Computed values

[r2SCAN] Ir3Pt [P4/mmm, no. 123]: R at λ = 450 nm = 75 %, R at λ = 550 nm = 76 %, R at λ = 633 nm = 77 %, R at λ = 650 nm = 78 %
[r²SCAN+U] Ba2V3O9 [P21]: T_ord (mean field) = 9.5 K, Θ_CW = -9.4 K, magnon bandwidth = 4.9 meV, largest spin-wave velocity = 2.2 km s⁻¹
[r2SCAN] ScMn6Ga6 [Imm2, no. 44]: Ga 4p orbital occupancy per atom = 2.4, occupied Ga 4p band centre relative to E_F = -3.28 eV
[r2SCAN] Y3Fe7Ga2 [R-3m, no. 166]: yttrium 4d density of states at the Fermi energy per eV per yttrium atom = 0.35, iron 3d density of states at the Fermi energy per eV per iron atom = 0.60, gallium 4s density of states at the Fermi energy per eV per gallium atom = 0.038, gallium 4p density of states at the Fermi energy per eV per gallium atom = 0.33
[r2SCAN] MnCo [Cmmm, no. 65]: relative change in magnetic moment per unit volumetric strain, (dM/M)/(dV/V) = 0.68, bulk modulus (K) = 153 GPa
[r2SCAN] Ir5ZnAl4 [P4/mmm, no. 123]: unscreened Drude plasma energy = 4.95 eV, minimum unscreened plasma energy over polarizations = 4.61 eV, energy of the lowest-lying plasmon = 23.88 eV, fraction of incident sunlight absorbed by an opaque specimen = 47 %, daylight transmittance of a 10 nm film = 32 %, spectral extent of optical hyperbolicity = 0.00 eV
[r2SCAN] Si7C [P-43m, no. 215]: R at λ = 450 nm = 40 %, R at λ = 550 nm = 35 %, R at λ = 633 nm = 34 %, R at λ = 650 nm = 34 %
[r²SCAN+rVV10] C22H26Br2CuN2O4 [P-1, no. 2]: VB effective density of states at 300 K = 4.8e+20 cm^-3, energy offset ΔE to the next same-spin valence band = 0.00 eV, energy spacing ΔE between the α- and β-spin valence-band tops = 0.07 eV
[r²SCAN with spin–orbit coupling] Cs2AgGdCl6 [Fm-3m, no. 225]: spin magnetisation = 0.27 T
[r2SCAN] LaRhH2 [P4/mmm, no. 123]: real permittivity ε′ at 633 nm = -1.7, imaginary part of the dielectric function at 633 nm = 12
[r2SCAN] LaPtAuSn2 [P2_1/m, no. 11]: imaginary part of the dielectric constant due to interband transitions at 0.5 eV = 39, imaginary part of the dielectric constant due to interband transitions at 0.75 eV = 28, imaginary part of the dielectric constant due to interband transitions at 1 eV = 18, imaginary part of the dielectric constant due to interband transitions at 1.25 eV = 15, imaginary part of the dielectric constant due to interband transitions at 1.5 eV = 16, imaginary part of the dielectric constant due to interband transitions at 2 eV = 17
[r2SCAN] calcium tungstate [Cmc2_1, no. 36]: bandgap pressure coefficient α_P = 20.6 meV/GPa, calculated change in band gap per unit volumetric strain = -1.87 eV, bulk modulus (K) = 90.7 GPa; vs measured: CaWO4 (I41/a): bulk modulus = 78 GPa; CaWO4 (scheelite, I41/a): pressure slope of the gap = -2.1 meV/GPa (direct gap)
[r²SCAN+rVV10 shifted to the HSE06 gap] Hg3MnTe4 [P-43m, no. 215]: direct-transition absorption coefficient α(589 nm) = 15 per μm, ideal PCE at 0.5 μm absorber thickness (direct transitions only) = 24.9 %
[r²SCAN shifted to the HSE06 gap] lithium potassium molybdate [Cc, no. 9]: refractive index extrapolated to infinite wavelength = 1.74, ion-clamped dielectric constant = 3.01, refractive index at 589 nm = 1.77, long-wavelength birefringence = 0.005, birefringence Δn at 589 nm = 0.005, ν_d = 34
[r2SCAN] Mn2Pd5Au5 [C2/m, no. 12]: average net Bader charge per Mn atom = 1.06 e, average net Bader charge per Pd atom = -0.11 e, average net Bader charge per Au atom = -0.31 e
[r²SCAN+U+rVV10 shifted to the HSE06 gap] RbAgMnCl4 [P2_1/m, no. 11]: refractive index extrapolated to infinite wavelength = 1.74, ion-clamped dielectric constant = 3.04, refractive index at 589 nm = 1.77, long-wavelength birefringence = 0.040, birefringence Δn at 589 nm = 0.042, ν_d = 38
[r2SCAN] CoInSn [F-43m, no. 216]: Sn 5s orbital occupancy per atom = 1.3, occupied Sn 5s band centre relative to E_F = -7.60 eV, Sn 5p orbital occupancy per atom = 2.7, occupied Sn 5p band centre relative to E_F = -3.40 eV
[r2SCAN] Hf4AlC2 [Cmcm]: D(E_F) = 0.39 per eV per atom
[r²SCAN with spin–orbit coupling] CsAcSnS3 [P2_1/m, no. 11]: hole-band spin splitting = 0.00 meV, linear spin-splitting coefficient for holes = 0.00 eV Å, conduction-electron spin splitting = 0.00 meV, linear spin-splitting coefficient of the conduction band = 0.00 eV Å
[r²SCAN+U shifted to the HSE06 gap] NASICON-type Na4Fe2(PO4)3: refractive index at 589 nm (E ⊥ c) = 1.74, refractive index along the c axis at 589 nm = 1.48
[HSE06] KGa2Cl7 [Pna21]: calculated bandgap energy = 5.8 eV
[r2SCAN] Rb3SrMg2F9 [P-3m1]: principal component of the electric field gradient at the strontium site = -3.96 ×10²¹ V/m², asymmetry parameter of the electric field gradient at Sr = 0.00, magnitude of the Sr quadrupole coupling constant = 29.2 MHz, Sr NQR frequency ν_NQR (highest line) = 4.86 MHz, principal component of the electric field gradient at the magnesium site = 0.135 ×10²¹ V/m², asymmetry parameter of the electric field gradient at Mg = 0.00
[r²SCAN+rVV10] BiAsS3 [Pnma, no. 62]: compression modulus = 28 GPa
[r2SCAN] MnCoB [Fmmm, no. 69]: imaginary part of the dielectric constant due to interband transitions at 3 eV = 16, imaginary part of the dielectric constant due to interband transitions at 5 eV = 9.7